Simulation summary

With HSE06, we obtain for LiCN (space group Pnma) a theoretical lowest direct bandgap of 7.31 eV.

Calculations on hexagonal FeInO3 (space group P63/mmc) with r2SCAN+U yield a G of 75 GPa and a Young's modulus (Y) of 198 GPa.